Simulation summary

Task: estimate the r2SCAN result for Mg1 Na1 P1 [#129].
Answer: r2SCAN electronic dielectric constant 5.92

Q: What does r2SCAN give for NaOCN [Cm]?
A: The r2SCAN electronic dielectric constant is 2.17.